DFT-r2SCAN gives Hg incorporated on the In sublattice in damiaoite (PtIn₂) (site fraction 1/16) an electronic density of states near the Fermi level (within about 0.4 eV) of 0.389 states/eV per atom.
WC predicts that a neutral O vacancy (next to 2 Ti and 2 V) in V₄HfTiO₁₀ [Amm2] (48-atom simulation cell) has a net spin magnetic moment per cell of 24 Bohr magnetons and a maximum local spin moment of 1.830 Bohr magnetons.
EAM (force field) predicts that the (010) surface of TiMo3 [P21/m] (8.8 Å film) has a surface energy of 1.95 J/m².
BEEF-vdW gives LiYCu₂P₂ [P3̄m1] (remark: doubtful: it includes the strain energy of another functional's geometry) a ΔH_f of -0.80 eV/atom.
r²SCAN+SOC predicts that a (110) slab of Hf₂MoPtSi₂ [Pmc2₁] (slab thickness = 10.1 Å) has a calculated E_gap of 0.00 eV.
HSE12s gives HfTa₂MoC₃ [Cm] a calculated E_gap of 0.00 eV.
mTASK gives Li incorporated on the Ge sublattice in alpha-cristobalite germanium dioxide (site fraction 1/8) a net spin magnetic moment per cell of 1 Bohr magnetons and a maximum local spin moment of 0.412 Bohr magnetons.
rMS-RPBEl gives post-perovskite calcium iridate an electronic density of states near the Fermi level (within about 0.4 eV) of 0.423 states/eV per atom, a near-E_F spin polarization of -18.02 % and a maximum local spin moment of 0.500 Bohr magnetons.
r²SCAN+rVV10 predicts that a two-dimensional crystal of SnFBr [P2₁/m] (1L) has a mean nearest-neighbour (NN) spacing of 2.303 angstrom, a thickness between the outermost atoms of 3.354 angstrom, a unit-cell edge length a of 4.408 angstrom and a b-axis lattice constant of 6.186 angstrom.
vdW-DF3-opt1 gives Zn incorporated on the Au sublattice in BaAu [Pnma] (site fraction 1/16) an electronic density of states near the Fermi level (within about 0.4 eV) of 0.670 states/eV per atom.
DFT-HSE06 gives the (100) surface of ZrAu2 [I4/mmm] (8.9 Å film) a calculated E_gap of 0.00 eV.
r²SCAN+D4 predicts that a (001) slab of Ca₃N₂ (calcium nitride) [C2/m] (slab thickness = 15.1 Å) has a surface energy of 1.76 J/m².
DFT (LDA) predicts that a (100) slab of Ca₂CdBi₂ [Cmc2₁] (slab thickness = 7.1 Å) has an ionization potential of 4.21 eV.
DFT-r2SCAN gives the (001) surface of Ag4SnSe5 [I4/m] (8.2 Å film) an electronic density of states near the Fermi level (within about 0.2 eV) of 0.548 states/eV per atom.
DFT-r2SCAN gives ZrTa₂MoSi₂ [Fmm2] a unit-cell edge length a of 5.100 angstrom, a b-axis lattice constant of 8.816 angstrom, a unit-cell edge length c of 8.743 angstrom, a mass per unit volume of 10.23 g/cm³, a mean nearest-neighbour (NN) spacing of 2.614 angstrom and an average distance from Si to its 10 nearest neighbors of 2.630 angstrom.
EAM (force field) gives Mg₂ZrTi [P4mm] (remark: doubtful: it relaxed to a cell whose proportions differ from the given one's by over 8%) an average volume per atom of 21.1 Å^3/atom.
DFT-r2SCAN gives AuAlSeS [Cm] an elastic-constant Debye temperature T_D of 246.9 K.
HISS gives Mn substituting for Cr in a sheet of CrI3 (1 in 8) a conduction band minimum below the vacuum level of 6.30 eV.
DFT-r2SCAN gives TaNi5 [P-1] an average volume per atom of 11.5 Å^3/atom.
DFT-HSE06 predicts that the (100) surface of Ca2Mg5Y [I4/mmm] (8.0 Å film) has a calculated E_gap of 0.00 eV.
rev-vdW-DF2 gives Sb3AsTe3 [Pm] an electronic density of states near the Fermi level (within about 0.4 eV) of 0.188 states/eV per atom and a Sb₄Te₃–As₄Te₃ mixing energy (R3̄m endmembers as reference) of 4.011 meV/atom.
PBEsol+DMFT gives neutral interstitial O in K₂Ag₂TiS₄ [C222] (36-atom simulation cell) a maximum PM-phase persistent d-shell moment of 0.027 Bohr magnetons and a largest instantaneous d-shell magnetic moment of 1.521 Bohr magnetons.
DFT-r2SCAN gives a neutral Co vacancy (next to 6 Ag and 6 Co) in Co₂Ag₂Cu [R3m] (35-site supercell, all Δμ = 0 relative to the elemental phases) an energy of formation of 0.70 eV.
DFT-r2SCAN predicts that a neutral In-on-Al antisite (site 2 of 2) in Sc₃In₃Al₂N₈ [P3m1] (32-atom simulation cell) has an average outward movement of the atoms coordinating the defect site of 0.198 angstrom and a maximum host-atom displacement Δr_max of 0.202 angstrom.
DFT-PBEsol predicts that Mg incorporated on the Ca sublattice in CaF₂ (calcium fluoride) [Fm3̄m] (site fraction 1/16) has a calculated largest energy gap near the Fermi level of 7.078 eV and a calculated ε(lowest unoccupied) − ε(highest occupied) of 7.078 eV. When undoped CaF2 (Fm-3m) is measured, the band gap is 11.8 eV.
DFT-PBEsol gives MoFe₂Pt₃ [P4/mmm] a magnetic moment per atom of 1.09 Bohr magnetons per atom.
HISS gives the (010) surface of CoCu3 [C2/m] (6.1 Å film) an electronic density of states near the Fermi level (within about 0.2 eV) of 0.235 states/eV per atom, a near-E_F spin polarization of -3.18 % and a maximum local spin moment of 2.010 Bohr magnetons.
DFT-PBEsol predicts that a (010) slab of Ga₃P₂As [Cc] (slab thickness = 17.5 Å) has a surface energy of 0.80 J/m².
DFT-r2SCAN predicts that Zr incorporated on the Sn sublattice in rock-salt tin telluride [Fm3̄m] (site fraction 1/16) has a unit-cell edge length a of 6.350 angstrom and a volume change per atom of -0.972 %.
DFT-r2SCAN gives As incorporated on the S sublattice in HgZn₃S₄ [P4̄3m] (site fraction 1/16) a unit-cell edge length a of 5.535 angstrom, a ⟨d⟩ from the doped site to its 4 NNs of 2.423 angstrom and a volume change per atom of 0.786 %.
DFT-HSE06 gives S incorporated on the Te sublattice (next to 3 Na, 1 Sr and 2 Th) in Na₂SrThTe₄ [P2/m] (site fraction 1/16) a substitutional energy of -0.82 eV.
MVS gives the (11-20) surface of CaHgBr2 [R-3m] (4.1 Å film) a conduction band minimum below the vacuum level of 2.06 eV.